Simulation summary

r²SCAN+rVV10 predicts that a tetragonal BaSe<sub>3</sub>(100)/cubic Mg<sub>3</sub>NF<sub>3</sub>(100) stack has a work of separation of 0.42 J/m², a shortest distance across of 2.31 Å and an interface dipole of 0.99 eV.